[r²SCAN] Rh6SnSb [Fm-3m]: a = 7.851 Å, volumetric mass density = 11.78 g cm⁻³, avg. NN distance r_NN = 2.776 Å
[HSE06+D3] BSeF [Amm2]: a = 3.172 Å, unit-cell edge length b = 6.956 Å, c lattice constant = 5.674 Å, volumetric mass density = 2.886 g cm⁻³, avg. NN distance r_NN = 1.527 Å, mean F NN distance = 1.314 Å
[r²SCAN] Pt2B [P63/mmc], (0001) in-plane biaxial strain of +1.5%: a = 2.970 Å, c lattice constant = 10.21 Å, volumetric mass density = 17.07 g cm⁻³, avg. NN distance r_NN = 2.193 Å, shortest B–neighbor distance in the first coordination shell = 2.193 Å, longest B bond length in the first coordination shell = 2.193 Å
[r²SCAN] B4P2AsSb [Pmm2]: a = 3.368 Å, unit-cell edge length b = 6.745 Å, c lattice constant = 4.794 Å, volumetric mass density = 4.603 g cm⁻³, avg. NN distance r_NN = 2.031 Å, shortest P–neighbor distance in the first coordination shell = 1.992 Å
[HSE] Mg4ZnSe5 [R3m], -1.5% axial strain in the [1-100] direction: a = 4.131 Å, c lattice constant = 51.36 Å, volumetric mass density = 3.619 g cm⁻³, avg. NN distance r_NN = 2.534 Å, shortest Mg–neighbor distance in the first coordination shell = 2.551 Å, longest Mg bond length in the first coordination shell = 2.581 Å
[GGA-PBEsol] Ca3LaFe4C4 [I4mm]: a = 4.848 Å, c lattice constant = 16.19 Å, volumetric mass density = 4.632 g cm⁻³, avg. NN distance r_NN = 2.222 Å
[r²SCAN] MgCdTe2 [Pmc21]: a = 4.610 Å, unit-cell edge length b = 7.957 Å, c lattice constant = 7.532 Å, volumetric mass density = 4.712 g cm⁻³, avg. NN distance r_NN = 2.808 Å
[r²SCAN] CaZnGe [Cmcm]: a = 4.255 Å, unit-cell edge length b = 7.371 Å, c lattice constant = 8.270 Å, volumetric mass density = 4.560 g cm⁻³, avg. NN distance r_NN = 2.708 Å, mean separation ⟨d⟩ between germanium and its 3 closest neighbors = 2.457 Å
[r²SCAN] YSH [P-6m2], (11-20) in-plane biaxial strain of +0.8%: a = 3.763 Å, c lattice constant = 3.777 Å, volumetric mass density = 4.398 g cm⁻³, avg. NN distance r_NN = 2.398 Å, shortest S–neighbor distance in the first coordination shell = 2.868 Å, longest S bond length in the first coordination shell = 2.885 Å
[GGA-PBEsol] Y3Fe2Zn [P4/mmm]: a = 3.393 Å, c lattice constant = 10.27 Å, volumetric mass density = 6.236 g cm⁻³, avg. NN distance r_NN = 2.922 Å
[r²SCAN] Sr2CuZnO4 [P4/mmm]: a = 3.776 Å, c lattice constant = 8.889 Å, volumetric mass density = 4.822 g cm⁻³, avg. NN distance r_NN = 2.004 Å, shortest Zn–neighbor distance in the first coordination shell = 1.752 Å, longest Zn bond length in the first coordination shell = 1.752 Å
[HSE] RuFeP4 [P2/m]: a = 4.992 Å, unit-cell edge length b = 2.785 Å, c lattice constant = 5.757 Å, volumetric mass density = 5.826 g cm⁻³, avg. NN distance r_NN = 2.247 Å, mean separation ⟨d⟩ between ruthenium and its 6 closest neighbors = 2.338 Å